Computed values

When Be$_2$F$_3$I (Cm) is calculated with rVV10 (remark: without LO-TO splitting), the highest-frequency Γ mode without LO–TO splitting is 989 cm⁻¹.